According to scalar-relativistic r²SCAN, a two-atom system of uncharged Kr and Hf in free space (Φ = V/VC, with VC the bare-nucleus Coulomb repulsion, lowest electronic state found) (remark: not checked against measurements; lacks spin-orbit coupling, which matters here) has a Coulomb screening function at an internuclear distance of 3 Å of 1.6e-05, a Coulomb screening function at an internuclear distance of 3.25 Å of 9.53e-06 and a Coulomb screening function at an internuclear distance of 3.5 Å of 6.4e-06. According to scalar-relativistic r²SCAN, a two-atom system of uncharged B and Ge in free space (Φ = V/VC, with VC the bare-nucleus Coulomb repulsion, lowest electronic state found) (remark: not checked against measurements) has a Coulomb screening function at an internuclear distance of 1.4 Å of 0.00133, a Coulomb screening function at an internuclear distance of 1.5 Å of 1.92e-06 and a Coulomb screening function at an internuclear distance of 1.6 Å of -0.00109. According to scalar-relativistic r²SCAN, a two-atom system of uncharged Co and In in free space (Φ = V/VC, with VC the bare-nucleus Coulomb repulsion, lowest electronic state found) (remark: not checked against measurements) has a Coulomb screening function at an internuclear distance of 0.3 Å of 0.132, a Coulomb screening function at an internuclear distance of 0.35 Å of 0.103, a Coulomb screening function at an internuclear distance of 0.4 Å of 0.0822, a Coulomb screening function at an internuclear distance of 0.45 Å of 0.0667, a Coulomb screening function at an internuclear distance of 0.5 Å of 0.0539 and a Coulomb screening function at an internuclear distance of 0.6 Å of 0.0340. According to scalar-relativistic r²SCAN, a two-atom system of uncharged Rb and Bi in free space (Φ = V/VC, with VC the bare-nucleus Coulomb repulsion, lowest electronic state found) (remark: not checked against measurements) has a Coulomb screening function at an internuclear distance of 0.8 Å of 0.0131, a Coulomb screening function at an internuclear distance of 0.9 Å of 0.00917 and a Coulomb screening function at an internuclear distance of 1 Å of 0.00655. At the scalar-relativistic r²SCAN level, a two-atom system of uncharged Ti and Re in free space (Φ = V/VC, with VC the bare-nucleus Coulomb repulsion, lowest electronic state found) (remark: not checked against measurements; r2SCAN's free Ti atom has a configuration that isn't the lowest in CCSD(T); lacks spin-orbit coupling, which matters here) shows a Coulomb screening function at an internuclear distance of 1 Å of 0.00527, a Coulomb screening function at an internuclear distance of 1.1 Å of 0.00338, a Coulomb screening function at an internuclear distance of 1.2 Å of 0.00209, a Coulomb screening function at an internuclear distance of 1.3 Å of 0.00120, a Coulomb screening function at an internuclear distance of 1.4 Å of 0.000609 and a Coulomb screening function at an internuclear distance of 1.5 Å of 0.000231. According to scalar-relativistic r²SCAN, an isolated pair of neutral He and Y atoms (lowest electronic state found, the interaction energy over the bare nuclei's repulsion) (remark: not checked against measurements) has a Coulomb screening function at an internuclear distance of 2.2 Å of 0.000719, a Coulomb screening function at an internuclear distance of 2.4 Å of 0.000562, a Coulomb screening function at an internuclear distance of 2.6 Å of 0.000454, a Coulomb screening function at an internuclear distance of 2.8 Å of 0.000365, a Coulomb screening function at an internuclear distance of 3 Å of 0.000287 and a Coulomb screening function at an internuclear distance of 3.25 Å of 0.000207. According to scalar-relativistic r²SCAN, a two-atom system of uncharged Se and Os in free space (Φ = V/VC, with VC the bare-nucleus Coulomb repulsion, lowest electronic state found) (remark: not checked against measurements) has a Coulomb screening function at an internuclear distance of 0.8 Å of 0.0113, a Coulomb screening function at an internuclear distance of 0.9 Å of 0.00782 and a Coulomb screening function at an internuclear distance of 1 Å of 0.00542. At the scalar-relativistic r²SCAN level, a two-atom system of uncharged Al and Rh in free space (Φ = V/VC, with VC the bare-nucleus Coulomb repulsion, lowest electronic state found) (remark: not checked against measurements) shows a Coulomb screening function at an internuclear distance of 1.1 Å of 0.00753, a Coulomb screening function at an internuclear distance of 1.2 Å of 0.00492, a Coulomb screening function at an internuclear distance of 1.3 Å of 0.00312, a Coulomb screening function at an internuclear distance of 1.4 Å of 0.00187, a Coulomb screening function at an internuclear distance of 1.5 Å of 0.000998 and a Coulomb screening function at an internuclear distance of 1.6 Å of 0.000382.